Calculated properties

[transition-state theory on rev-vdW-DF2//r2SCAN+rVV10 (no better than guessing on published processes)] pair of bare Cu(111) and, as its reference, amorphous HfO2 with 6.7 OH/nm², initial uptake of HfCl4 after the inhibitor butylphosphonic acid (100 Pa; a layer with a one-molecule gap in each cell wherever it stays), p_precursor = 10 Pa (remark: this method missed its lab check on sticking probabilities; first steps on ideal surfaces, not a film's selectivity; one patch of a glass that a learned potential made; this approach missed its lab check on selectivity; uptake on Cu(111) is rough; uptake on HfO2 may be too high): lg of the substrate-to-substrate uptake rate ratio, Cu(111) divided by HfO2, T = 150 °C = -13.9, lg of the substrate-to-substrate uptake rate ratio, Cu(111) divided by HfO2, T = 250 °C = -12.1, lg of the substrate-to-substrate uptake rate ratio, Cu(111) divided by HfO2, T = 350 °C = -10.9